HfBaGe2Cl [#9] was studied in PET-MAD-S 1.6 (machine-learned potential), where its volume equals 25.7 Å³/atom.
rubidium magnesium fluoride [#221] was studied in LDA, where its volume equals 12.6 Å³/atom.